## In5P3As2 [Cm, #8], neutral vacant In site (site 3 of 5), calculated in a cell of 30 atoms
PBEsol results
average outward displacement of the defect's nearest neighbors: -0.263 Å
maximum change in position of a host atom: 0.511 Å

## CdBe4S3Se2 [Cm, #8], neutral O at an interstitial site, calculated in a cell of 30 atoms
LDA results
calculated largest spacing between adjacent energy levels near the Fermi level: 1.496 eV
calculated energy of the lowest unoccupied state relative to the highest occupied state: 1.496 eV

## Sr3P4 [P1, #1], neutral vacant P site (7-fold site), calculated in a cell of 28 atoms
r²SCAN results
average outward displacement of the defect's nearest neighbors: -0.084 Å
maximum change in position of a host atom: 0.233 Å

## CoAg [P4/mmm, #123]
RPBE results
DOS near EF (about ±0.4 eV): 1.016 states/eV per atom
spin polarization P close to the Fermi level: -72.79 %
largest atomic spin magnetic moment: 1.814 Bohr magnetons

## orthorhombic Ag2SO4, (010) surface, 5.7 Å thin film
r²SCAN results
E_vac − E_CBM: 4.71 eV

## hexagonal Na3P [P63/mmc, #194], (0001) surface, 4.4 Å thin film
r²SCAN results
remark: doubtful: it includes the strain energy of another functional's geometry
specific surface energy: 0.38 J/m2

## YInN2 [I41/amd, #141]
MACE-MPA-0 (machine-learned potential) results
heat of formation: -0.73 eV/atom

## Al2CTe [R3m, #160], (11-20) surface, 5.4 Å thin film
PBEsol results
specific surface energy: 0.82 J/m2

## PtPdSi2 [Pmc21, #26], (010) surface, 12.2 Å thin film
PBE results
DOS near EF (about ±0.2 eV): 0.446 states/eV per atom

## LaRu3SiSb [P-6m2, #187], (11-20) surface, 5.7 Å thin film
PBEsol results
work function: 4.00 eV

## wurtzite ZnSe [P63mc], (10-10) surface, 10.3 Å film
HSE06@PBE results
calculated direct gap Eg,dir: 2.737 eV
expt.: bulk ZnSe (wurtzite, P63mc): band gap = 2.8 eV (0 K, direct)

## BeCdHgSe3 [P3m1, #156], (11-20) surface, 8.1 Å thin film
PBEsol results
E_vac − E_CBM: 4.33 eV

## body-centered cubic Ta, (001) surface, 8.3 Å thin film
PBEsol results
work function: 3.85 eV
expt.: work function = 4.15 eV (single crystal, (001) face)

## HfTi3N4 [Cmmm, #65], substitutional Zr on the Ti site (site 1 of 2), 1 out of 12
r²SCAN results
a-axis length: 6.134 Å
b: 8.677 Å
lattice parameter c: 3.077 Å
mean distance between the dopant and its 6 nearest neighbours: 2.225 Å
relative change in mean atomic volume: 1.675 %

## Ba2TiNbO6 [P4/mmm, #123], substitutional Cl on the O site (next to 1 Nb and 1 Ti), dopant: Cl, 16.7%
optB88-vdW results
DOS near EF (about ±0.4 eV): 0.304 states/eV per atom

## zinc-blende SiGe [F-43m], Mn substituting for Si, 1 in 16
PBE results
calculated energy of the lowest unoccupied state relative to the highest occupied state: 0.000 eV

## Ga2Al2As3Sb [R3m, #160]
PBEsol results
bulk modulus K: 65 GPa

## InScO3 [R3c], (11-20) surface, 8.2 Å film
r²SCAN results
E_vac − E_CBM: 4.23 eV

## In2C3N6 [R-3c, #167]
r²SCAN results
average high-frequency dielectric constant: 3.829
directionally averaged long-wavelength refractive index: 1.957
ne − no: 0.582

## GaAlNAs [P3m1, #156]
PBEsol results
heat of formation: -0.26 eV/atom

## InGaAl2N4 [I-4]
HSE06+D3(BJ) results
calculated largest spacing between adjacent energy levels near the Fermi level: 3.318 eV
calculated energy of the lowest unoccupied state relative to the highest occupied state: 3.318 eV

## cubic Mo4GaSe8, (001) surface, 15.2 Å thin film
LDA results
remark: doubtful: it includes the strain energy of another functional's geometry
specific surface energy: 0.57 J/m2

## TiSnS4 [P-3m1, #164]
B3LYP results
calculated largest spacing between adjacent energy levels near the Fermi level: 1.423 eV
calculated energy of the lowest unoccupied state relative to the highest occupied state: 1.423 eV

## Zr3TiO8 [I-42m, #121], neutral vacant Zr site (8-fold site), calculated in a cell of 24 atoms
HSE06 results
calculated largest spacing between adjacent energy levels near the Fermi level: 2.734 eV
calculated energy of the lowest unoccupied state relative to the highest occupied state: 0.000 eV
total magnetization of the cell: 4 Bohr magnetons
largest atomic spin magnetic moment: 0.578 Bohr magnetons

## Al12Ag3Au [Im-3m, #229]
PBE results
D_calc: 5.202 g/cm^3
average nearest-neighbor distance ⟨dNN⟩: 2.877 Å
a-axis length: 8.139 Å
mean Ag–neighbor distance (12 nearest neighbors): 2.877 Å
mean Au–neighbor distance (12 nearest neighbors): 2.877 Å

## SrCaCu3O5 [Imm2, #44]
PBEsol results
D_calc: 5.657 g/cm^3
average nearest-neighbor distance ⟨dNN⟩: 2.041 Å
a-axis length: 3.272 Å
b: 3.884 Å
lattice parameter c: 18.40 Å
mean Sr–neighbor distance (8 nearest neighbors): 2.580 Å

## Co2Cu [C2/m, #12], (100) surface, 9.0 Å thin film
LDA results
specific surface energy: 3.07 J/m2

## TiWSi4 [F222, #22]
PBEsol results
DOS near EF (about ±0.4 eV): 0.348 states/eV per atom

## PdSbSe [P213]
PBEsol results
calculated electronic band gap: 0.00 eV
expt.: PdSbSe (phase not stated): band gap = 0 eV (a metal, no gap)

## Li4Zn4As3P [P-43m]
PBEsol results
remark: doubtful
average high-frequency dielectric constant: 11.96
directionally averaged long-wavelength refractive index: 3.459

## ZrSnS3Se [P3m1, #156], neutral vacant Se site, calculated in a cell of 24 atoms
B3LYP results
remark: doubtful: the moment doesn't fit the electron count, so bands are partly filled on this k-mesh
calculated largest spacing between adjacent energy levels near the Fermi level: 0.982 eV
calculated energy of the lowest unoccupied state relative to the highest occupied state: 0.000 eV
total magnetization of the cell: 1 Bohr magnetons
largest atomic spin magnetic moment: 0.134 Bohr magnetons

## Li6TaNb2O6 [P-31m, #162]
SevenNet-0 (machine-learned potential) results
VRH shear modulus G: 77.76 GPa
E_Hill: 202.7 GPa
Γ-point frequency of the computational cell's topmost phonon branch: 681.1 cm^-1